HSE06+D3 gives AgH$_{4}$MoNS$_{4}$ in I$\bar{4}$, no. 82 a lowest optical phonon at the zone centre (negative if imaginary) of -172.0 cm⁻¹.
PBEsol predicts that Na$_{2}$H$_{2}$Cl$_{3}$F in Pm, no. 6 (remark: doubtful) has a hole mass (harmonic mean over directions) of 2.504 m_e.
r2SCAN gives MgZn$_{3}$O$_{4}$ in Amm2, no. 38 a lowest optical phonon at the zone centre (negative if imaginary) of 59.51 cm⁻¹, a mean lattice thermal conductivity at 300 K of 21.59 W/(m K) and a mean lattice thermal conductivity at 300 K with a single isotope of each element of 22.78 W/(m K).
MACE-MPA-0 (machine-learned potential) gives Mg$_{2}$Hg$_{2}$Se$_{3}$Te in R3m, no. 160 (+1% isotropic strain within the (11$\bar{2}$0) plane) an energy relative to the unstrained cell of 1.267 meV/atom and a mean in-plane stress, positive in tension of 0.656 GPa.